Computed values

Crystal  Case  Method  Remark  Surface segregation energy from a substitutional site in bulk Mo, solute at its most stable site on either fracture surface (negative if bound) [eV]
Si in bcc Mo at the Σ = 3 symmetric tilt boundary, GB plane (112), rotation axis [1-10]  solute concentration at the boundary of 1 atom/0.73 nm²  r2SCAN  not checked against measurements  -1.44